Crystal & Space group & System & Method & Result & measured \\
\hline
triclinic ordered In₀.₂₅Ga₁.₇₅O₃ & No. 2 & - & r²SCANh & computed band gap in the presence of spin-orbit coupling 3.78 eV; mass density 6.091 g/cm³; formation energy with respect to competing phases 7 meV/atom & - \\
orthorhombic perovskite bismuth indate & No. 33 & gap: HSE06, wavelength: 589, thickness: 500 & HSE06 (with r²SCAN's spin-orbit coupling added) & computed band gap in the presence of spin-orbit coupling 3.77 eV; computed band gap indirectness with SOC (E_dir − Eg) 0.09 eV & - \\
cubic plumbous fluoride (PbF₂) & No. 225 & temperature: 300, carriers: electrons, doping: 19 & r²SCAN's bands with HSE06's correction to the gap (with spin-orbit coupling) & computed band gap in the presence of spin-orbit coupling 5.32 eV & band gap = 5.0 eV (CaF2 type, approximate) \\
monoclinic TiSn₉O₂₀ & No. 12 & - & HSE06 & computed band gap in the presence of spin-orbit coupling 3.26 eV & - \\